First-principles data

crystal	space group	system	theory	remark	result
Co$_{8}$MoNb$_{2}$Ta	P3m1	at 10 GPa	GGA-PBEsol	-	V/N 11.7 A^3/atom
modified spinel zinc silicate	-	+1.5% biaxial strain in the (001) plane	GGA-PBEsol	-	E(ε) − E(0) 3.420 meV atom⁻¹; mean in-plane stress σ$_{∥}$ (positive = tensile) 3.698 GPa
Ga$_{2}$AlPd$_{3}$Gd$_{3}$	Amm2	on the lattice of Gd3Ni3AlGa2	GGA-PBEsol	-	calculated bandgap 0.00 eV
Cd$_{2}$Pb$_{3}$Te$_{5}$	R-3m	-	LAK	-	calculated lowest direct band-gap energy E$_{dir}$ 1.170 eV
MnPdHf	I4mm	-	PET-OMat-S (machine-learned potential)	-	Hill shear modulus 44.59 GPa; E$_{VRH}$ 118.2 GPa; ν (Hill average) 0.326; isotropic aggregate V$_{P}$ 3.909 km s⁻¹; polycrystalline shear wave velocity 1.988 km s⁻¹; elastic Debye temperature θ$_{D}$ 259.6 K
Cu$_{14}$MoV	Imm2	on the lattice of VMoNi14	SOGGA	-	mean density of states in a window of roughly ±0.4 eV centred on E$_{F}$ 0.573 states/eV per atom; spin polarisation near the Fermi level 7.34 %; largest atomic spin magnetic moment 1.182 μ_B
Si$_{4}$AsN$_{3}$O$_{2}$	P1	P1 order with 46% unlike pairs	SCAN	doubtful: it includes the strain energy of another functional's geometry	E − E(P1 order, 54% unlike pairs) 0.001 meV atom⁻¹
Ga$_{2}$ZnIr$_{2}$Co$_{2}$Ni	P4mm	-	PBEsol+DMFT	-	max. long-lived d moment (PM state) 0.535 μ_B; highest instantaneous on-site magnetic moment of the d electrons 1.468 μ_B; quasiparticle mass enhancement 1.805
CoNi12Cu3	P4/mmm	-	r2SCAN meta-GGA	-	bulk elastic modulus 209 GPa
Al$_{4}$BP$_{5}$	R3m	-	DFT-LDA	-	orientationally averaged effective hole mass (harmonic average) 0.335 m_0
CrGeO$_{3}$	Pmma	spins alternating (100) planes	HSE06 hybrid DFT	-	magnetic moment per atom 0.00 Bohr magnetons per atom
Rh$_{3}$Mn$_{2}$Sb	P-3m1	-	mBEEF	-	calculated bandgap 0.00 eV
MgSbF$_{5}$	P-1	on the lattice of MgAuF5	GGA-PBEsol	doubtful	average nearest-neighbor distance 2.009 angstrom
In2O3	C2/m	at 2 GPa	GGA-PBEsol	-	orientationally averaged effective hole mass (harmonic average) 1.176 m_0
α-tin selenide	-	+2.25% shear strain between [100] and [001]	SG4	-	effective mass of electrons 0.18 m_0
hexagonal NaPuCO5	P63/mmc	-	PBEsol+SOC	-	largest atomic spin magnetic moment 2.973 μ_B; maximum absolute site-resolved orbital moment m$_{orb}$ 2.136 μ_B
PdZrHfS$_{6}$	P1	-1% biaxial strain in the (010) plane	rev-vdW-DF2	-	E(ε) − E(0) 1.720 meV atom⁻¹; mean in-plane stress σ$_{∥}$ (positive = tensile) -1.434 GPa
MnPb$_{4}$Se$_{2}$Te$_{3}$	I4mm	-	GGA-PBEsol	not the ground state	largest atomic spin magnetic moment 4.376 μ_B
Ag$_{8}$TaZr	C2/m	-	DFT-LDA	doubtful: it includes the strain energy of another functional's geometry	E$_{f}$ 0.07 eV/atom
BiLu$_{2}$O$_{2}$	I4/mmm	at 16 GPa	WC	-	mean density of states in a window of roughly ±0.2 eV centred on E$_{F}$ 0.105 states/eV per atom
Al2GaPAs2	Imm2	-	GGA-PBEsol	-	min. optical phonon freq. at Γ (imag. as negative) 90.70 cm^-1
SnAg$_{4}$SiS$_{6}$	Cm	-	r2SCAN meta-GGA	-	V/N 22.8 A^3/atom
In$_{2}$Mg	I4/mmm	-	r2SCAN meta-GGA	-	stiffness matrix element C44 -4.04 GPa
FeCoPtNi	Pmmm	+0.5% uniaxial strain along [010]	GGA-PBEsol	-	V/N 11.9 A^3/atom